Calculated properties

Crystal; Symmetry; Case; Functional; Formation energy per atom [eV atom⁻¹]
tetragonal K3GeF7; No. 127; -; r2SCAN; -3.0
orthorhombic CaPtGa2; No. 63; -; r2SCAN; -0.9
trigonal AcSi2H; No. 156; -; r2SCAN; -0.4
CsMnCrI6; C2; -; r2SCAN+U; -0.8
KNbO2; P-6m2; -; rev-vdW-DF2; -2.3
monoclinic Sr4In3Ge4; No. 12; -; r2SCAN; -0.6
orthorhombic Fe3Pt2Ga; No. 65; -; r2SCAN+rVV10; -0.3
MgZnMo3N5; Pmm2; no spin; r2SCAN; -0.7